Computed values

Compound & Symmetry & Functional & Remark & Result \\
\hline
Sr$_2$ZnF$_2$ & I4/mmm, tetragonal & r²SCAN & - & max. atomic moment 0.17 μ_B; J$_s$ 0.00 T; abs((N_↑ − N_↓)/(N_↑ + N_↓)) at E$_F$ 0.00 %; energy gain of the FM state over the most stable alternative spin configuration -24 meV per magnetic atom \\
Ca$_4$MnTe$_5$ & I$\bar{4}$, tetragonal & r2SCAN+rVV10 & the magnetic order is undecided & max. atomic moment 4.42 μ_B; J$_s$ 0.14 T; energy gain of the FM state over the most stable alternative spin configuration 0.0 meV per magnetic atom \\